DFT results

formula & space group & system & functional & remark & result \\
\hline
GaAs & No. 216 & interstitial Cu at the Ga core of the 30° Shockley partial, Burgers vector 1/6⟨112⟩, line along ⟨110⟩, glide plane (111), core structure: glide set, with its core atoms paired along the line, one defect per 16.0 Å of line & r²SCAN & - & nearest-neighbour distance of Cu in the bulk, charge state +1 2.49 Å; net charge on the copper atom from Löwdin population analysis, for the bulk defect with total charge +1 0.84 e \\
W & Im-3m & Cu on W's site at the 1/2⟨111⟩ screw dislocation, Burgers vector 1/2⟨111⟩, line along ⟨111⟩, one defect per 8.2 Å of line & PBEsol & - & Cu nearest-neighbour distance at the dislocation core 2.63 Å; net charge of Cu at the dislocation core from Löwdin population analysis 0.63 e; distance of the lowest-energy site from the dislocation core centre 1.5 Å; percentage excess in Voronoi volume at its preferred site in the pristine core 3.4 % \\
single interstitial Cu atom in a-La₂Hf₂O₇ & - & defect charge 0, energetically preferred site of each cell, arithmetic mean over cells & r²SCAN & this method missed its lab check; a learned potential made the glass; charge or spin leaves the guest in some cells & shortest Cu–X distance (X = any atom) 1.96 Å \\
single interstitial Cu atom in a-Na₂Si₂O₅ & - & defect charge +2, energetically preferred site of each cell, arithmetic mean over cells & r²SCAN & this method missed its lab check; a learned potential made the glass & shortest Cu–X distance (X = any atom) 1.90 Å \\